DFT results

r2SCAN meta-GGA predicts that SnSTe in P2/m, no. 10 has a density of states within about 0.2 eV of the Fermi level of 0.151 states/eV per atom. HSE06 hybrid DFT predicts that AlIn2N2P in P3m1 (+2.25% shear strain between [11-20] and [1-100]) has a density of states within about 0.2 eV of the Fermi level of 0.058 states/eV per atom. rev-vdW-DF2 gives Nb2MoSe2Te4 in P3m1, no. 156 a density of states within about 0.2 eV of the Fermi level of 0.865 states/eV per atom. DFT-LDA gives MoCoNi2Si5 in Imm2, no. 44 a density of states within about 0.2 eV of the Fermi level of 0.552 states/eV per atom. DFT (PBEsol) gives Hf4NbGa3 in I4/mmm (on the lattice of Ti4NbGa3) a density of states within about 0.2 eV of the Fermi level of 0.286 states/eV per atom. LAK gives Pd5PbP in P4/mmm, no. 123 a density of states within about 0.2 eV of the Fermi level of 0.426 states/eV per atom. DFT (PBEsol) predicts that NiAs-type titanium(II) telluride in P6_3/mmc, no. 194 (pressure: 4.5 GPa) has a density of states within about 0.2 eV of the Fermi level of 0.558 states/eV per atom and a mean Fermi velocity of 2.210 10⁵ m/s. r2SCAN meta-GGA gives LaAu2ZnIn in P4/nmm, no. 129 (remark: doubtful) a density of states within about 0.2 eV of the Fermi level of 0.604 states/eV per atom. OFR2 gives rutile vanadium(IV) oxide in P4_2/mnm, no. 136 (+1.2% [110] uniaxial strain) a density of states within about 0.2 eV of the Fermi level of 0.480 states/eV per atom, a spin polarisation near the Fermi level of 99.86 % and a largest spin moment on one atom of 1.090 μB. DFT (PBEsol) predicts that Zr2NbFe2 in Immm, no. 71 has a density of states within about 0.2 eV of the Fermi level of 0.989 states/eV per atom, a shear modulus (Hill average) of 30.31 GPa, a Young's modulus (Hill average) of 85.77 GPa, a Poisson's ratio (Hill average) of 0.415, a longitudinal speed of sound in a polycrystal of 5.168 km/s and a transverse speed of sound in a polycrystal of 1.970 km/s. TASK predicts that IrNi4 in Immm, no. 71 has a density of states within about 0.2 eV of the Fermi level of 1.282 states/eV per atom, a spin polarisation near the Fermi level of -64.08 % and a largest spin moment on one atom of 0.783 μB. GAM predicts that MnWCo3 in Cc, no. 9 (lattice parameters set to TaWCo3 values) has a density of states within about 0.2 eV of the Fermi level of 1.347 states/eV per atom, a spin polarisation near the Fermi level of -49.88 % and a largest spin moment on one atom of 3.534 μB.